Simulation summary

1. ZrAu3 in Pmmn, orthorhombic, ε_biax = +3% in the (010) plane, all other strains zero: OFR2 density of states within about 0.2 eV of the Fermi level 0.553 states/eV per atom
2. ScIr2In in Fm-3m, cubic: SCAN density of states within about 0.2 eV of the Fermi level 0.155 states/eV per atom, mean Fermi velocity 4.092 10⁵ m/s
3. Ir7Al3 in C2/m, monoclinic, ε_biax = +2% in the (010) plane, all other strains zero: optB88-vdW density of states within about 0.2 eV of the Fermi level 0.600 states/eV per atom
4. tungsten monocarbide in P4/nmm, tetragonal, +2.25% equibiaxial strain in (100): DFT-LDA density of states within about 0.2 eV of the Fermi level 0.483 states/eV per atom, mean Fermi velocity 7.110 10⁵ m/s
5. ordered PbGe0.75Sn0.25 in Amm2, orthorhombic, under 1 GPa: rSCAN density of states within about 0.2 eV of the Fermi level 0.179 states/eV per atom
6. Co3Ge in P63/mmc, hexagonal: DFT (PBEsol) density of states within about 0.2 eV of the Fermi level 1.553 states/eV per atom, spin polarisation near the Fermi level -65.31 %, largest spin moment on one atom 1.028 μB
7. MoGa in Pm-3m, cubic: WC density of states within about 0.2 eV of the Fermi level 0.927 states/eV per atom, mean Fermi velocity 5.353 10⁵ m/s
8. Rh3NiAl6 in Amm2, orthorhombic, under 12 GPa: DFT (PBEsol) density of states within about 0.2 eV of the Fermi level 0.424 states/eV per atom
9. Au3Cu2 in R-3m: WC density of states within about 0.2 eV of the Fermi level 0.308 states/eV per atom
10. TiRu5Al4 in P4/mmm, tetragonal, under 5 GPa: LAK density of states within about 0.2 eV of the Fermi level 0.663 states/eV per atom
11. Pb7Bi2 in P-31m, trigonal: hybrid DFT (HSE06) density of states within about 0.2 eV of the Fermi level 0.544 states/eV per atom
12. ScHfIrCo in F-43m, cubic, +2% equibiaxial strain in (110): DFT (PBEsol) density of states within about 0.2 eV of the Fermi level 0.609 states/eV per atom, mean Fermi velocity 3.664 10⁵ m/s, spin polarisation near the Fermi level 6.25 %, largest spin moment on one atom 0.904 μB, magnetocrystalline anisotropy (positive for an easy axis) 0.020 meV/atom, magnetocrystalline anisotropy per volume (positive for an easy axis) 0.193 MJ/m³